Simulation summary

At the GGA-PBEsol level, HfMnCoRh in F-43m (+1% uniaxial strain along [001]) shows a net spin moment of 1.22 μB per atom.
According to mBEEF, URuGa in P-62m (+2.25% uniaxial strain along [0001]) has a net spin moment of 0.64 μB per atom.
According to rMS-RPBEl, IrNi5 in P-62m has a net spin moment of 0.69 μB per atom.
At the GGA-PBEsol level, Mn5Ni in P4/mmm (remark: doubtful) shows a net spin moment of 0.18 μB per atom.
At the r2SCAN meta-GGA level, Mn5Co6Ge in Immm (-1% uniaxial strain along [001]) shows a net spin moment of 1.75 μB per atom.
According to PBEsol+SOC, Mg3MnO4 in Pmmm has a net spin moment of 0.00 μB per atom.
At the HSE06 hybrid DFT level, Ti2Co2Pd2GaAl in P-4m2 shows a net spin moment of 0.49 μB per atom.
At the HSE06 hybrid DFT level, BaMnSb2 in P4/nmm (on the lattice of SrMnSb2) shows a net spin moment of 0.00 μB per atom.
According to SCAN+rVV10, HfV2SnS8 in P2/m (spins ferromagnetic) has a net spin moment of 0.17 μB per atom.
At the r2SCAN meta-GGA level, Ca2IrGaO6 in C2/m (+1.5% biaxial strain in the (010) plane, other dimensions held) shows a net spin moment of 0.20 μB per atom.
According to r2SCAN meta-GGA, CoMn2Ni6 in C2/m has a net spin moment of 1.40 μB per atom.
At the r2SCAN meta-GGA level, TiLiAu in I4mm (remark: not the ground state) shows a net spin moment of 0.32 μB per atom.
According to WC, CdMnOS in Pmmn (spins up-down-up-down) has a net spin moment of 0.00 μB per atom.
According to HSE06 hybrid DFT, Fe4Sb5O13 in P-1 (remark: not the ground state) has a net spin moment of 0.86 μB per atom.
At the GGA-PBEsol level, V3WNi3Si5 in R3m shows a net spin moment of 0.09 μB per atom.
According to r2SCAN+rVV10, Fe4CoNi15 in P4/mmm (at 3 GPa) has a net spin moment of 1.27 μB per atom.